Calculated properties

* Al (001) coating on Mg-terminated MgB2 (0001): r²SCAN+rVV10 W_sep 2.02 J/m², metal–substrate work of adhesion Wa (not exceeding 2σ_metal) 2.02 J/m², vertical distance across the interface 2.38 angstrom
* P6_422 TaSi2 (0001)/Fm-3m TmN (100): r²SCAN+rVV10 (remark: this method failed a lab check: work of separation) W_sep 1.90 J/m²
* P-3m1 Ag2F (10-10)/P6_3/mmc LiNbO2 (0001): r²SCAN+rVV10 (remark: this method failed a lab check: work of separation) W_sep 1.75 J/m²
* P4/mmm CoPt (100)/C2/m Y2Si2O7 (110): r²SCAN+rVV10 shortest interatomic distance across the interface 2.00 angstrom, interface dipole barrier 1.22 eV
* Pnma MoO3 (100)/Fm-3m ZrO2 (110): r²SCAN+rVV10 W_sep 0.70 J/m², shortest interatomic distance across the interface 2.25 angstrom, interface dipole barrier 1.12 eV
* Cmcm Zr3AlN (021)/Pnna GeAsSe (001): r²SCAN+rVV10 (remark: this method failed a lab check: work of separation) W_sep 2.45 J/m²
* P4/nmm Ba2OTe (001)/P2_13 ZrOS (100): r²SCAN+rVV10 W_sep 0.96 J/m², shortest interatomic distance across the interface 2.61 angstrom, interface dipole barrier -0.59 eV
* Cr (110) coating on BaWO4 (101): r²SCAN+rVV10 (remark: this method failed a lab check: a work of adhesion's change between two substrates) W_sep 0.74 J/m², metal–substrate work of adhesion Wa (not exceeding 2σ_metal) 0.74 J/m², wetting angle 140 °
* Pt (111) coating on BP (110): r²SCAN+rVV10 with HSE06 band edges Schottky barrier to the conduction band 1.48 eV
* B substituting for Si at the ScSi(010)/Si(001) interface, 1.69 x 10^14 cm^-2: HSE06 hybrid DFT (remark: another sort of site lies lower; a nearly equal site gives another shift; the reference site may not be converged; a lone dopant may differ; an idealized interface; the same calculation in r2SCAN failed its lab check) ΔE_seg (bulk Si → interface) -1.20 eV, interfacial segregation energy relative to bulk ScSi -1.42 eV, partition energy in ScSi relative to Si 0.22 eV
* ScAg4/diamond (110): r2SCAN meta-GGA specific interfacial energy 3.64 J/m²
* F-43m ZnTe (100)/F-43m CdS (100) stack, lattice match 2: r²SCAN+rVV10 valence-band edge of ZnTe above that of CdS 1.31 eV